compound  symmetry  case  theory  average distance between the defect Si atom and 4 neighboring Si atoms [Å]  net spin magnetic moment [μ_B]
4H-SiC  P63mc  Si on C's site next to a vacancy of C, 4H polytype, charge +1, C1 symmetry  DFT (r2SCAN)  2.182  1